{"formula": "β-Si3N4(0001) (6.0 NH2/nm², 6.0 NH/nm²) after adding 2.7 HCl/nm²", "case": "one impact of a neutral 50 eV Ar atom, incident along the normal, on a line that passes 1.67 Å from Cl 1.9 Å above the top and 1.51 Å from H 0.5 Å above the top, slab at 0 K", "xc": "PBEsol on r²SCAN geometries", "remark": "not checked against measurements; a longer run might end differently; one trajectory, not a mean", "energy of the relaxed slab containing the Ar, plus the ejecta at rest, minus that of the untouched slab and the free projectile [eV]": 11.20}
{"formula": "bare Ta(110) surface", "case": "ordered monolayer of the thiol C12H23F3S (R-SH → RS* + ½ H2, R = 12,12,12-trifluorododecyl), 3.26 molecules per square nanometre, with 1 in the computational cell", "xc": "optB88-vdW on rev-vdW-DF2 geometries", "remark": "this kind of calculation missed its lab check; such changes were mostly too negative; noisy by about 0.05 eV", "coating-induced work function change [eV]": -1.30}
{"formula": "a-InGaZnO4 at a low density of 5.24 g/cm³", "case": "Ga atom (bonded to 4 O; to 5 O without the defect; 2.27 Å from the defect) at an O vacancy with one H 3.1 Å away (charge -1; as H on metal; the missing O was bonded to 1 In, 2 Ga and 1 Zn; the metals nearest to the vacant site are Zn at 1.6 Å, In at 2.0 Å, Ga at 2.3 Å, In at 3.2 Å and Ga at 3.4 Å)", "xc": "r²SCAN", "remark": "such values missed their lab check; a learned potential made the glass; it may ionize in a larger cell; metals trap two of the electrons, and in HSE06 such forms are almost never as stable as charge +1; the sign means little, as η is near 1", "⁷¹Ga quadrupole coupling C_Q (eQV_zz/h) [MHz]": 11.9, "EFG asymmetry parameter η": 1}
{"formula": "gaseous Sb(OH)(OiPr)2", "case": "name: hydroxodiisopropoxoantimony", "xc": "binary-encounter-Bethe (BEB) theory on G0W0 levels//ωB97X-D3(BJ)", "remark": "not checked against measurements", "total electron impact ionisation cross-section at 10 eV [Å²]": 0.0186, "total electron impact ionisation cross-section at 12 eV [Å²]": 0.637, "total electron impact ionisation cross-section at 15 eV [Å²]": 3.07, "total electron impact ionisation cross-section at 20 eV [Å²]": 8.94, "total electron impact ionisation cross-section at 30 eV [Å²]": 17.7, "total electron impact ionisation cross-section at 50 eV [Å²]": 25.2}
{"formula": "Si44O66 model of amorphous SiOₓ with x = 1.5", "case": "reaction Si-O + H2 → Si-H + H-O of one molecule with one Si-O bond, one representative reaction site, 1.62 Å bond, target Si linked to 3 O and 1 Si, leaving-group O linked to 2 Si at 148° to that bond", "xc": "rev-vdW-DF2 on r²SCAN+rVV10 geometries", "remark": "not checked against measurements; the glass is a bond-switching model", "reactant complex energy with respect to the isolated molecule and the empty glass [eV]": 0.00}
{"formula": "amorphous In-Ga-O with In:Ga = 1:1", "case": "Ga atom (bonded to 5 O; 3.86 Å from the defect) at an O vacancy holding one H (charge +1; as H on metal; the missing O was bonded to 1 In and 2 Ga; nearest metals Ga at 1.9 Å, Ga at 1.9 Å, In at 2.4 Å, In at 3.4 Å and Ga at 3.5 Å)", "xc": "r²SCAN", "remark": "such values missed their lab check; a learned potential made the glass", "⁷¹Ga quadrupole coupling C_Q (eQV_zz/h) [MHz]": -10.9, "EFG asymmetry parameter η": 0.74}
{"formula": "solid Bi2(Et)4Te", "case": "molecular crystal, P43212, Z = 4 (primitive cell)", "xc": "rev-vdW-DF2", "average length of the Bi–Te bonds [Å]": 3.051, "average length of the Bi–C bonds [Å]": 2.308, "shortest non-bonded C...H distance between molecules [Å]": 2.81, "shortest nonbonded H...H distance between molecules [Å]": 2.35, "shortest non-bonded Te...C distance between molecules [Å]": 3.81, "shortest non-bonded Bi...Te distance between molecules [Å]": 3.32}
{"formula": "gas-phase ligand exchange Ir(EtCp)(CO)2 + AlH3 → IrH(CO)2 + AlH2(EtCp)", "xc": "transition-state theory with Eckart tunneling on PBE0-D3(BJ)//ωB97X-D3(BJ)", "remark": "not checked against measurements; in ωB97M-V at 300 °C it's limited by the products' separation, so only an upper bound; one step's saddle wasn't found in DFT", "log10 of the bimolecular rate constant in cm³/(molecule·s) at 100 °C (high-pressure limit)": -22.4, "log10 of the bimolecular rate constant in cm³/(molecule·s) at 200 °C (high-pressure limit)": -19.1, "log10 of the bimolecular rate constant in cm³/(molecule·s) at 300 °C (high-pressure limit)": -17.0, "log10 of the bimolecular rate constant in cm³/(molecule·s) at 400 °C (high-pressure limit)": -16.1}
{"formula": "4H-silicon carbide", "case": "Fe atom occupying a Si lattice site, Si(h) site, total magnetization 5 μ_B (q = -1) and 4 μ_B (q = -2)", "xc": "r²SCAN", "remark": "one charge would lose its carrier to a band; such values missed their lab check", "lattice relaxation energy in charge state -1, starting from the relaxed structure of charge state -2 [eV]": 0.22, "S (q = -1, from the q = -2 geometry)": 2.5, "ħΩ (charge -1, -1/-2 configuration coordinate) [meV]": 77, "lattice relaxation energy in charge state -2, starting from the relaxed structure of charge state -1 [eV]": 0.22, "S (q = -2, from the q = -1 geometry)": 2.4, "ħΩ (charge -2, -1/-2 configuration coordinate) [meV]": 77}
{"formula": "Ir(cod)Cp adsorbed on Ir(111) precovered with 5.6 NH per nm²", "case": "1.61 nm² cell, cod: 1,5-cyclooctadiene", "xc": "optB88-vdW//rev-vdW-DF2", "remark": "the same calculation in rev-vdW-DF2 missed its lab check on clean surfaces; the layer has a lower arrangement that the search missed; the search may have missed a lower arrangement of the layer", "formation energy (against Ir(cod)Cp(g)) [eV]": -1.23}
{"formula": "B1 magnesium oxide", "case": "complex of an Al atom occupying a Mg lattice site and a Ti atom occupying a Mg lattice site, charge +1, spin 1, about C2v symmetry, nucleus: O with 6 Mg at 2.10 Å, 4.71 Å from the atom with the most spin, mean of 2 alike", "xc": "DD-PBE0 on HSE06 geometries", "isotropic ¹⁷O hyperfine constant A_iso [MHz]": -0.35, "anisotropic ¹⁷O hyperfine coupling constant b (A∥ = a + 2b) [MHz]": -0.12, "nuclear quadrupole coupling constant of ¹⁷O [MHz]": 0.14, "N↑ − N↓ in the atom's Voronoi cell [electrons]": 0.001}
{"formula": "SiH3CH3* → SiH2CH3* + H* on the Si-terminated tetragonal WSi2(112) surface with 4.0 N(CH3)2/nm² preadsorbed", "case": "in-plane cell area 1.24 nm²", "xc": "optB88-vdW//rev-vdW-DF2", "remark": "the same calculation in rev-vdW-DF2 missed its lab check on clean surfaces' barriers; it binds differently on the clean surface", "coverage-induced shift of the transition-state energy from its clean-surface value, both relative to the gas phase [eV]": 0.60}
{"formula": "ruthenium monosilicide", "sg": "Pm-3m", "case": "Cr impurity, chemical potentials bounded by the elemental phases or spontaneous vacancy formation, competing compounds not considered", "xc": "r²SCAN", "remark": "this method missed its lab check", "equilibrium activation energy Q for diffusion via Si vacancies in the Ru-rich limit, measured from its lowest-energy site [eV]": 4.31, "equilibrium activation energy for diffusion by the Si vacancy mechanism, relative to its most stable site (Si-rich limit) [eV]": 5.12}
{"formula": "HfSiO4", "sg": "I41/amd", "case": "La on Hf's site next to a vacancy of O, charge +2, spin 1/2, about C1 symmetry, nucleus: Si with 4 O at 1.60 to 1.65 Å, 1.65 Å from the atom with the most spin", "xc": "HSE", "remark": "the defect's images may have set the spin's place; the isotropic part lacks core polarization", "Fermi-contact hyperfine coupling a for silicon-29 [MHz]": 25.8, "²⁹Si anisotropic HFCC A_aniso (A∥ = A_iso + 2A_aniso) [MHz]": -0.89}
{"formula": "amorphous In-Ga-Zn oxide (In:Ga:Zn = 5:1:6)", "case": "O atom (bonded to 1 In, 1 Ga and 2 Zn; 3.38 Å from the defect) at interstitial H (charge -1; as a hydroxyl; nearest metals Zn at 2.3 Å, Zn at 2.4 Å, Zn at 2.5 Å, In at 2.9 Å and Zn at 2.9 Å)", "xc": "HSE06 on r²SCAN geometries", "remark": "such values missed their lab check; a learned potential made the glass; it may ionize in a larger cell; metals trap two of the electrons, and in HSE06 such forms are almost never as stable as charge +1; includes a lasting rearrangement of the glass", "oxygen-17 quadrupolar coupling C_Q [MHz]": -4.47}
{"formula": "amorphous In-Ga-Zn oxide (In:Ga:Zn = 1:1:2)", "case": "Ga atom (bonded to 4 O; 3.17 Å from the defect) at an O vacancy (charge +2; the missing O was bonded to 1 In and 2 Ga; nearest metals Ga at 1.8 Å, In at 2.4 Å, Ga at 2.7 Å, Ga at 3.2 Å and In at 3.6 Å)", "xc": "r²SCAN", "remark": "not checked against measurements; a learned potential made the glass; without the cell's charged background, about 0.2 eV higher per unit of positive charge; with the core hole its sign may differ", "ΔEB(Ga 1s, initial state) with respect to the pristine-film Ga average [eV]": 0.10, "initial-state Ga 1s core-level binding energy shift relative to the same atom in the defect-free structure [eV]": 0.43}
{"formula": "B4 zinc oxide", "case": "complex of a N atom occupying an O lattice site and a S atom occupying an O lattice site, charge +2, spin 1/2, about C1 symmetry, nucleus: Zn with 3 O at 1.92 to 1.95 Å and 1 S at 2.33 Å, 3.24 Å from the atom with the most spin", "xc": "PBEsol on HSE06 geometries", "remark": "the isotropic part lacks core polarization", "isotropic part of the zinc-67 hyperfine coupling [MHz]": -5.30, "axial component (A∥ − A_iso)/2 of the ⁶⁷Zn hyperfine tensor [MHz]": 0.86}
{"formula": "a-In–Ga–Zn–O with cation ratio In:Ga:Zn = 1:3:6", "case": "H atom (neighbours Zn at 1.66 Å (which has 3 O), Zn at 1.76 Å (3 O); nearest O at 2.67 and 2.84 Å) at an O vacancy holding one H (charge 0; as H on metal; the missing O was bonded to 1 Ga and 3 Zn; nearest metals Zn at 1.8 Å, Zn at 2.0 Å, Ga at 2.2 Å, Zn at 2.5 Å and Zn at 3.2 Å)", "xc": "r²SCAN", "remark": "not checked against measurements; a learned potential made the glass; this form is never the stable one in HSE06", "¹H Fermi contact hyperfine coupling [MHz]": 65.3, "A_min(¹H) (hyperfine principal value of smallest magnitude) [MHz]": 61.8, "principal ¹H hyperfine coupling constant of intermediate magnitude [MHz]": 62.1, "principal ¹H hyperfine coupling constant of greatest magnitude [MHz]": 72.0}
{"formula": "wurtzite aluminum nitride", "case": "complex of a Hf atom occupying an Al lattice site and a Li atom occupying an Al lattice site, charge 0, spin 1/2, about C1 symmetry, nucleus: N with 4 Al at 1.88 to 1.90 Å, 2.91 Å from the atom with the most spin", "xc": "r²SCAN on HSE06 geometries", "N↑ − N↓ in the atom's Voronoi cell [electrons]": 0.042}
{"formula": "hydroxylated α-Al2O3(0001), with 15.3 bridging OH per nm²", "case": "band of the Al-O stretch of OH bonded to two Al (one mode per cell) at the reacting site after the step O-HfCl3* + H2O → O-HfCl2(OH)* + HCl (earlier: HfCl4 binds at O-H and loses Cl as HCl), 1.4 nm² cell", "xc": "rev-vdW-DF2", "remark": "the product may have lower forms", "d_avg of the bonds involved in the stretching mode [Å]": 1.811}
{"formula": "low quartz (silica)", "case": "complex of a Zr atom occupying a Si lattice site and a Cu interstitial defect, charge +2, spin 1/2, about C1 symmetry, nucleus: Zr with 4 O at 1.88 to 2.06 Å, part of the defect, 3.0 Å from the atom with the most spin", "xc": "DD-PBE0 on HSE06 geometries", "N↑ − N↓ in the atom's Voronoi cell [electrons]": -0.003}
{"formula": "gaseous MnCp(CO)", "case": "name: carbonyl(cyclopentadienyl)manganese", "xc": "ωB97M-V//ωB97X-D3(BJ)", "remark": "not checked against measurements", "adiabatic ionization energy [eV]": 6.10}
{"formula": "Si3Ge (P-4m2) doped with tellurium to 3.8×10²⁰ cm⁻³ (3.12% of the germanium sites)", "case": "ordered alloy, neutral dopants in a periodic supercell, undoped r2SCAN lattice parameters, without SOC", "xc": "HSE06 on r²SCAN geometries", "remark": "this method missed its lab check; the sampled k-points may miss some valleys", "Fermi energy EF above the valence-band maximum (VBM) [eV]": 1.158}
{"formula": "monoclinic hafnium oxide", "case": "complex of a S atom occupying an O lattice site and a Sc atom occupying a Hf lattice site, lowest-energy configuration for each charge state", "xc": "HSE", "remark": "not checked against measurements", "relaxation volume in charge state +1 with the Fermi level at the valence band maximum [Å3]": 5.6, "relaxation volume for q = +1, EF at the CBM [Å3]": 5.7, "slope of defect formation energy vs. (001) biaxial tensile strain, charge state +1, Fermi level at VBM [meV/%]": -195, "strain derivative of the defect formation energy under uniaxial tension along [100], charge state +1, Fermi level at the VBM [meV/%]": -36}